First-principles data

Th2Al7 (No. 55) by r2SCAN -> ΔEf -0.36 eV/atom
Ba2Cu3F12 (No. 2) by r2SCAN -> valence-band separation Ev1 − Ev2 within the VBM spin channel 0.92 eV